formula; functional; remark; result
glassy Zr0.57Si0.43OxNy (N/(N+O) = 0.4); DFT (r2SCAN); a learned potential made the glass; static dielectric constant 16.4
glassy Ge12Sb54Te34; r2SCAN+rVV10; a learned potential made the glass; "density 5.976 g/cm³; Young's modulus 26.9 GPa; mean coordination 2.94; mean bond length 2.847 Å; formation energy 0.0782 eV/atom"
amorphous In50Ga23Sn18Zn9 oxide; r2SCAN+rVV10; a learned potential made the glass; "density 6.428 g/cm³; Young's modulus 111 GPa; mean coordination of the cations 5.30; mean bond length 2.074 Å; formation energy -1.81 eV/atom"
glassy Ta2O5/SiO2-doped TiO2 (9.9 mol% Ta2O5 and 9.9 mol% SiO2); r2SCAN+rVV10; a learned potential made the glass; "density 4.586 g/cm³; Young's modulus 98.2 GPa; mean coordination of the cations 5.37; mean bond length 1.915 Å; formation energy -3.19 eV/atom"
glassy Zn0.5In0.27Sn0.23O1.365; r2SCAN+rVV10; a learned potential made the glass; "density 6.378 g/cm³; Young's modulus 107 GPa; mean coordination of the cations 5.09; mean bond length 2.065 Å; formation energy -1.68 eV/atom"
glassy C0.44H0.31B0.25 (2.473 g/cm3); r2SCAN with HSE06's shift; "a learned potential made the glass; this method failed a lab check: refractive index"; refractive index at 633 nm 2.692
glassy Ta2O5-HfO2-Sc2O3 (45.8 mol% Ta2O5 and 6.9 mol% Sc2O3, balance HfO2); r2SCAN+rVV10; a learned potential made the glass; "density 7.815 g/cm³; Young's modulus 106 GPa; mean coordination of the cations 5.90; mean bond length 2.025 Å; formation energy -3.27 eV/atom"
glassy SiO2-Ta2O5-HfO2 (27.2 mol% HfO2 and 18.3 mol% Ta2O5, balance SiO2); r2SCAN with HSE06's shift; a learned potential made the glass; "calculated Tauc gap 5.18 eV; refractive index at 633 nm 1.794"
glassy Al0.53Y0.47OxNy (N/(N+O) = 0.39); r2SCAN+rVV10; a learned potential made the glass; "density 4.215 g/cm³; Young's modulus 135 GPa; mean coordination of the cations 4.94; mean bond length 2.113 Å; formation energy -2.69 eV/atom"
glassy Al0.83Si0.09Hf0.08O1.585; DFT (r2SCAN); a learned potential made the glass; static dielectric constant 9.44
glassy Si0.73Ba0.27OxNy (N/(N+O) = 0.22); r2SCAN with HSE06's shift; a learned potential made the glass; "calculated Tauc gap 5.32 eV; refractive index at 633 nm 1.693"
glassy Al0.5Si0.36Ca0.14OxNy (N/(N+O) = 0.06); r2SCAN+rVV10; a learned potential made the glass; "density 2.848 g/cm³; Young's modulus 106 GPa; mean coordination of the cations 4.52; mean bond length 1.874 Å; formation energy -3.03 eV/atom"